First-principles data

| compound | space group | system | method | remark | static dielectric constant |
|---|---|---|---|---|---|
| LaAuO2 | R-3m | at 4 GPa | DFT-PBEsol | - | 12.5 |
| rhombohedral YAsO$_{3}$ | #160 | - | DFT-PBEsol | - | 7.5 |
| tetragonal LaSbO$_{4}$ | #88 | - | DFT-PBEsol | - | 22.0 |
| tetragonal Ac$_{2}$SeSBr$_{2}$ | #115 | +1.5% isotropic strain within the (001) plane | DFT (r2SCAN) | - | 14.0 |
| triclinic Li$_{6}$Cl$_{2}$I$_{3}$Br | #1 | - | DFT (r2SCAN) | - | 5.0 |
| triclinic SrCu$_{2}$SiS$_{3}$Se | #1 | - | DFT-PBEsol | - | 12.6 |
| orthorhombic Li$_{3}$Cl$_{2}$At | #44 | - | DFT (r2SCAN) | - | 5.5 |
| orthorhombic YSF | #62 | - | DFT-PBEsol | - | 11.8 |
| enargite-type Cu$_{3}$PS$_{4}$ | - | -1% isotropic strain within the (010) plane | DFT-PBEsol | doubtful | 11.3 |
| K3BAsP | Cc | - | r2SCAN+D3(BJ)-ATM | - | 8.2 |
| lithium silver indium chloride (Li2AgInCl6) | R3 | - | DFT (r2SCAN) | - | 10.2 |
| AlSe | Pnnm | - | DFT (r2SCAN) | - | 8.7 |